Calculated properties

O vacancy near the interface of monoclinic HfO2(001) on amorphous SiO2, 0.6 Å from interface 1 in a-SiO2, coordinated by 1 Hf and 1 Si by HSE06 (remark: one site in one model; one charge is only metastable; this method missed its lab check) -> defect level (-1/-2) measured from the valence band edge of monoclinic HfO2 5.95 eV, energy of the monoclinic HfO2 CBM above the (-1/-2) defect transition level -0.26 eV, thermodynamic transition level ε(-1/-2) relative to the valence band maximum of amorphous SiO2 6.49 eV, E_C − E_t (-1/-2, a-SiO2) 0.98 eV